First-principles data

ordered MgGe0.5Si0.5O3 (P21/c, monoclinic), neutral Ge vacancy defect (VGe), 40-atom simulation cell / PBEsol+SOC / total magnetic moment per cell 4 Bohr magnetons / maximum spin magnetic moment on a single atom 0.446 Bohr magnetons / largest orbital moment magnitude on any atom 0.003 Bohr magnetons